Compound	Space group	Case	Functional	Magnetic moment per atom [Bohr magnetons per atom]
Cu3SrO4	Cmmm	-	PBEsol+SOC	0.06
MnSeTe	P3m1	-	GGA-PBEsol	1.02
VAg3Sc3Te8	R-3m	at 6 GPa	HSE	0.12
Ti2TaHfO8	C2/m	+4.5% biaxial strain in the (001) plane	GGA-PBEsol	0.08